With r²SCAN+rVV10, we obtain for initially bare Co(0001), after adsorbing 9.5 Cl per nm² (0.63 nm² cell) a number of cleaved back bonds in the supercell of 0.
With r²SCAN+rVV10, we obtain for initially bare Rh(100), after adsorbing 0.9 S per nm² (1.15 nm² cell) (remark: its electronic state is in doubt) a number of cleaved back bonds in the supercell of 0.
Calculations on rearranged bare monoclinic ZrO2(001) after replacement of 2.8 O/nm² with 2 Br each (surface unit cell of 1.07 nm²) with r²SCAN+rVV10 (remark: a rebuilt layer, which a real surface needn't reach) yield a number of cleaved back bonds in the supercell of 4.
With r²SCAN+rVV10, we obtain for a rearranged form of fluorinated α-Al2O3(1-102), with terminal F and bridging F, after replacing 2.5 O per nm² by 2 F each (1.22 nm² cell) (remark: a rebuilt layer, which a real surface needn't reach) a number of cleaved back bonds in the supercell of 12.